compound & case & functional & remark & result \\
\hline
In-Ga-Zn oxide (amorphous, 2:3:1 metal atomic ratio) & metal with a share of the trapped electrons at an O vacancy (charge 0) & DFT-r2SCAN & such values missed their lab check; a learned potential made the glass; some sites include a lasting rearrangement of the glass & gallium-71 quadrupolar coupling magnitude C_Q averaged across 32 sites where the atom is gallium 18.5 MHz; minimum absolute ⁷¹Ga quadrupolar coupling constant C_Q among 32 sites where that atom is Ga 5.4 MHz; ⁷¹Ga QCC magnitude (C_Q), max. of 32 sites where the metal is Ga 40.1 MHz; SD (1σ) of absolute ⁷¹Ga C_Q values (32 Ga sites) 7.9 MHz; average magnitude of ⁷¹Ga C_Q in GaO_3 environments (29 sites) 18.6 MHz; average magnitude of ⁷¹Ga C_Q in GaO_4 environments (3 sites) 17.4 MHz \\
third transition state in the aqueous cleavage of the Si-Si bond of SiH(SiH3)2-SiH3 (a cluster model of silicon) by F⁻ & 3 further explicit waters, etchant at 1 mol/L, associative path; at this point: Si-O forms and H transfer & B3LYP-D4/C-PCM & - & Si(central)–Si(leaving) bond length 4.311 Å; imaginary-mode frequency ν$_i$ (magnitude) 861 1/cm; Si-O distance (forming bond) 2.187 Å; bond angle between the attacking and departing groups 43 deg \\
pristine (10$\bar{1}$0) face of AlN & ordered monolayer of the phosphonic acid C4H11O3P (R-PO(OH)2 → RPO3H* + H*, R = butyl, H* on a surface anion), grafting density 2.59 molecules/nm², 2 per simulation cell & rev-vdW-DF2 & this kind of calculation missed its lab check; protons moved, so the layer isn't quite the equation's product & monolayer thickness (top atom of the uncoated surface to top atom of the molecules, excluding H) 4.4 Å \\
orthorhombic (Pca2_1) Hf$_{0.5}$Zr$_{0.5}$O$_2$(001) ferroelectric capacitor with Mo(110) electrodes at zero bias & 8 cation planes thick, ordered alloy, bcc Mo strained to fit the film, single domain, polarization counted from cubic fluorite, with Si in place of all the outermost cations at its top interface, polarized away from the top interface & TASK on r2SCAN+rVV10 geometries & the same calculation in HSE06 missed its lab check & Schottky barrier for electrons Φ$_{Bn}$ (P away from the contact) 1.95 eV \\
amorphous SiO$_2$ surface with 4.1 OH groups per nm² & band of the N-C stretch of CH3 bonded to N (mixed with the N-C stretch of CH2 bonded to C and N; the higher in wavenumber of 2 such; one mode per cell) at the reacting site before the step (O)2Hf(NEtMe)2* + H2O → (O)2Hf(NEtMe)(OH)* + HNEtMe (earlier: Hf(NEtMe)4 binds at O-H and loses NEtMe as HNEtMe, then the grafted group loses NEtMe as HNEtMe to another O-H), computational cell 1.5 nm² in area & rev-vdW-DF2 & such values missed their lab check in r2SCAN+rVV10; one small patch, and a learned potential made the glass & ν̃_harm 1129 1/cm \\
reaction of RhCl3 with H2O2 to form Rh(OOH)Cl2 and HCl in the gas phase & - & ωB97X-D3(BJ) & a ground state's spin is unsure & Δ$_r$S(298 K, 1 bar) -21.0 J/(mol K); change in zero-point energy on reaction -6.9 kJ/mol \\
GaN (gallium(III) nitride) & N-Sc pair (N$_\text{i}$–Sc$_\text{Ga}$), charge +1, spin 1, about Cs symmetry, nucleus: Ga with 4 N at 1.90 to 1.93 Å, 1.93 Å from the atom with the most spin & DFT-HSE06 & the isotropic part lacks core polarization & gallium-69 hyperfine parameter along the principal axis of weakest coupling 25.4 MHz; ⁶⁹Ga principal hyperfine coupling constant (second largest in magnitude) 26.0 MHz; largest-magnitude principal value of the ⁶⁹Ga hyperfine tensor 66.8 MHz \\
Au_1 on W(100) & - & DFT-PBEsol & the same calculation in r2SCAN+rVV10 missed its lab check on barriers & adatom migration barrier for hopping in the most favorable direction 0.514 eV; hopping diffusion barrier along the second easiest direction 0.553 eV \\